First-principles data

crystal	system	method	remark	result
oxygen vacancy in amorphous In–Ga–Zn–O (In:Ga:Zn = 5:1:3)	N = 168 atoms, sample 6	HISS + transition-state theory with r2SCAN prefactors	a learned potential made the glass; not checked against measurements	Arrhenius E_a of defect diffusivity D, charge +2, 100–400 °C 1.56 eV; log10 of the frequency factor D_0 for diffusion in cm²/s, charge +2, 100–400 °C 0.4
H_i in amorphous InGaZnO4 with a low mass density of 4.75 g/cm³	N = 168 atoms, sample 7	HSE06 (relaxed in HSE06) + transition-state theory with r2SCAN prefactors	a learned potential made the glass; the activation energy is too high, to judge by measurements	Arrhenius E_a of defect diffusivity D, charge +1, 100–400 °C 1.60 eV; log10 of the frequency factor D_0 for diffusion in cm²/s, charge +1, 100–400 °C -0.8
V_O in a-Ga2O3	sample average	HSE06 (relaxed in HSE06) + transition-state theory with r2SCAN prefactors	a learned potential made the glass; not checked against measurements	Arrhenius E_a of defect diffusivity D, charge +2, 100–400 °C 1.69 eV
interstitial hydrogen in amorphous indium gallium zinc oxide (In:Ga:Zn = 1:1:2)	sample average	HSE06 (relaxed in HSE06) + transition-state theory with r2SCAN prefactors	a learned potential made the glass; the activation energy is too high, to judge by measurements	Arrhenius E_a of defect diffusivity D, charge +1, 100–400 °C 1.21 eV
interstitial H in amorphous In-Ga-Zn oxide (In:Ga:Zn = 3:1:1)	168-atom sample no. 3	HSE06 + transition-state theory with r2SCAN prefactors	a learned potential made the glass; the activation energy is too high, to judge by measurements; corrected for the glass's own relaxation	Arrhenius E_a of defect diffusivity D, charge +1, 100–400 °C 1.20 eV; log10 of the frequency factor D_0 for diffusion in cm²/s, charge +1, 100–400 °C -1.2
interstitial hydrogen in amorphous indium gallium zinc oxide (In:Ga:Zn = 3:1:2)	N = 168 atoms, sample 5	r2SCAN + transition-state theory	a learned potential made the glass; the activation energy is too high, to judge by measurements	Arrhenius E_a of defect diffusivity D, charge +1, 100–400 °C 1.11 eV; log10 of the frequency factor D_0 for diffusion in cm²/s, charge +1, 100–400 °C -1.6
oxygen vacancy in amorphous In–Ga–Zn–O (In:Ga:Zn = 1:3:2)	N = 168 atoms, sample 3	DD-PBE0 + transition-state theory with r2SCAN prefactors	a learned potential made the glass; not checked against measurements; the highest saddle's energy is only estimated	Arrhenius E_a of defect diffusivity D, charge +2, 100–400 °C 1.28 eV; log10 of the frequency factor D_0 for diffusion in cm²/s, charge +2, 100–400 °C -1.5
oxygen vacancy in amorphous In–Ga–Zn–O (In:Ga:Zn = 2:1:2)	N = 161 atoms, sample 4	DD-PBE0 + transition-state theory with r2SCAN prefactors	a learned potential made the glass; not checked against measurements; corrected for the glass's own relaxation	Arrhenius E_a of defect diffusivity D, charge +2, 100–400 °C 1.48 eV; log10 of the frequency factor D_0 for diffusion in cm²/s, charge +2, 100–400 °C -1.3